{"formula": "CoNiAlSi2", "sg": "P21/m", "xc": "hybrid DFT (HSE06)", "calculated band gap [eV]": 0.0}
{"formula": "CoNi7", "sg": "R-3m, rhombohedral", "xc": "DFT (r2SCAN)", "density of states within about 0.2 eV of the Fermi level [states/eV per atom]": 1.028, "spin polarisation near the Fermi level [%]": -69.93, "largest spin moment on one atom [μB]": 2.072}
{"formula": "Cd3SSe2", "sg": "P3m1, trigonal", "xc": "hybrid DFT (HSE06)", "calculated smallest direct gap [eV]": 1.537, "hole mass (harmonic mean over directions) [m_e]": 0.349}
{"formula": "Ca2AgCuAs2", "sg": "P-6m2", "xc": "AM05", "calculated band gap [eV]": 0.0}
{"formula": "pentaniobium trisilicide", "sg": "I4/mcm, tetragonal", "case": "P = 8 GPa", "xc": "DFT-PBEsol", "density of states within about 0.4 eV of the Fermi level [states/eV per atom]": 0.415}
{"formula": "RbSbTe2", "sg": "R3m, rhombohedral", "xc": "PET-OMat-S (machine-learned potential)", "elastic constant C44 [GPa]": 13.68, "Poisson's ratio (Hill average)": 0.288, "longitudinal speed of sound in a polycrystal [km/s]": 2.856, "transverse speed of sound in a polycrystal [km/s]": 1.559, "elastic Debye temperature [K]": 153.2}
{"formula": "Co3PdNi4", "sg": "C2/m", "case": "-2% biaxial strain in the (100) plane", "xc": "DFT-PBEsol", "volume [Å³ per atom]": 11}
{"formula": "MoNb2S2Se4", "sg": "P3m1, trigonal", "case": "[11-20] axis strained uniaxially by -1.2%", "xc": "rev-vdW-DF2", "lattice constant a [Å]": 3.348, "lattice constant c [Å]": 19.62, "density [g/cm³]": 5.817, "mean distance to the nearest neighbour [Å]": 2.537, "shortest distance from S to its first shell of neighbours [Å]": 2.446, "longest distance from S to its first shell of neighbours [Å]": 2.461}